| crystal | space group | functional | result |
|---|---|---|---|
| rutile molybdenum dioxide | P4₂/mnm, no. 136 | r2SCAN+U | maximum spin polarization of the current over all directions 0.0 %; maximum altermagnetic spin splitting 0.00 eV; mean altermagnetic band splitting 0.000 eV; stabilization energy of the best altermagnetic state over the best non-altermagnetic state -179.3 meV per magnetic atom |
| potassium hexafluoromolybdate(III) | Fm3̄m, no. 225 | r²SCAN | maximum spin polarization of the current over all directions 0.0 %; maximum altermagnetic spin splitting 0.00 eV; mean altermagnetic band splitting 0.000 eV |
| LiLa2RuO6 | P21/c | r²SCAN | maximum spin polarization of the current over all directions 0.0 %; maximum altermagnetic spin splitting 0.00 eV; mean altermagnetic band splitting 0.000 eV; stabilization energy of the best altermagnetic state over the best non-altermagnetic state -2.0 meV per magnetic atom |
| trirutile-type nickel antimonate | - | r2SCAN+U | maximum spin polarization of the current over all directions 0.0 %; maximum altermagnetic spin splitting 0.00 eV; mean altermagnetic band splitting 0.000 eV; stabilization energy of the best altermagnetic state over the best non-altermagnetic state -6.9 meV per magnetic atom |
| lanthanum cobaltite | Imma, no. 74 | r2SCAN+U | maximum spin polarization of the current over all directions 0.0 %; maximum altermagnetic spin splitting 0.00 eV; mean altermagnetic band splitting 0.000 eV |
| Rb₂WI₂Br₄ | I4/mmm, no. 139 | r2SCAN+U+rVV10 | maximum spin polarization of the current over all directions 0.0 %; maximum altermagnetic spin splitting 0.00 eV; mean altermagnetic band splitting 0.000 eV |
| NaLa₂FeO₆ | R3̄, no. 148 | r2SCAN+U | maximum spin polarization of the current over all directions 0.0 %; maximum altermagnetic spin splitting 0.00 eV; mean altermagnetic band splitting 0.000 eV |
| rubidium tetrachlorochromate(II) | Cmce, no. 64 | r2SCAN+U | maximum spin polarization of the current over all directions 0.0 %; maximum altermagnetic spin splitting 0.00 eV; mean altermagnetic band splitting 0.000 eV; stabilization energy of the best altermagnetic state over the best non-altermagnetic state -77.0 meV per magnetic atom |